With DFT-PBEsol, we obtain for BaLaAgS3 [Cmcm, No. 63] (under uniaxial strain of -3% in the [001] direction) a calculated band-gap energy of 1.73 eV.

Calculations on B2 titanium aluminide with SevenNet-0 (machine-learned potential) yield a V/N of 16.2 Å3/atom.

Calculations on SnGeO2 [P4/nmm, No. 129] (under uniaxial strain of +1% in the [100] direction) with r2SCAN+rVV10 yield a c of 9.097 Å, a density of 6.026 g/cc, a mean NN distance of 2.129 Å, a shortest bond length from Sn to its first coordination sphere of 2.184 Å, a distance from tin to the furthest atom in its first coordination sphere of 2.194 Å and an average Poisson strain of -0.463 %.

With DFT-PBEsol, we obtain for LiNaNb2S6 [Pmm2, No. 25] a density of 2.759 g/cc, a mean NN distance of 2.329 Å, a unit-cell parameter a of 4.245 Å, a b lattice parameter of 9.369 Å, a c of 6.175 Å and a mean first-shell distance at the S site of 2.364 Å.

With DFT-PBEsol, we obtain for Sr4CdPbP2As2 [Pm] (remark: without LO-TO splitting) a highest-frequency Γ mode without LO–TO splitting of 302 cm^-1.

With DFT-HSE06, we obtain for strontium hexafluorogermanate [R-3m, No. 166] a unit-cell parameter a of 7.170 Å, a c of 6.862 Å, a density of 4.472 g/cc and a mean NN distance of 1.911 Å.

Calculations on Pb5SSe2Te2 [I4mm, No. 107] with DFT-PBEsol yield a lowest optical phonon frequency at Γ (imaginary shown as negative) of -51.51 cm^-1.

With HISS, we obtain for MgCuZn2Se4 [I-42m, No. 121] a calculated band-gap energy of 0.00 eV.

Calculations on In2MnZnF6 [Fm-3m] (+1% biaxial strain in the (110) plane) with MACE-MPA-0 (machine-learned potential) yield a V/N of 15.7 Å3/atom.

With WC, we obtain for SrO3 [Aea2, No. 41] (+3% [100]/[010] shear strain) a calculated band-gap energy of 2.08 eV.

With DFT-HSE06, we obtain for Nb4CN3 [Fmm2, No. 42] a heat of formation of -1.04 eV per atom.

Calculations on VCrO2 [R-3m] (on the lattice of VMoO2) with DFT-r2SCAN (remark: doubtful) yield a lowest optical phonon frequency at Γ (imaginary shown as negative) of 150.5 cm^-1.

Calculations on CuHg2InS4 [Cm, No. 8] with DFT-r2SCAN yield a lowest optical phonon frequency at Γ (imaginary shown as negative) of 25.71 cm^-1.

With DFT-PBEsol, we obtain for ScAl3N4 [Amm2, No. 38] (+1% equibiaxial strain in (010)) an E_strained − E_unstrained of 2.351 meV per atom and an average of the two in-plane principal stresses (tension taken as positive) of 3.413 GPa.

With DFT-HSE06, we obtain for Ag2ZnSiS4 [I-4, No. 82] (under uniaxial strain of +0.8% in the [110] direction) an average Poisson strain of -0.283 %.

Experimentally, unstrained ZnS (2H, P63mc) has a band gap of 3.91 eV (2 K, gap at Gamma). Calculations on wurtzite ZnS [P63mc] (-2.4% uniaxial strain along [11-20]) with DFT-HSE06 yield a calculated band-gap energy of 3.23 eV.